DFT results

GGA-PBE gives NaCl-type CeO (-0.5% biaxial strain in the (111) plane) a computed band gap of 0.0 eV.